{"formula": "monoclinic Ga3AsPN", "sg": "P21", "xc": "PW91", "remark": "doubtful: it includes the strain energy of another functional's geometry", "energy of mixing from Ga3P2N and Ga3As2N in the Cmc21 structure [meV/atom]": 2.790}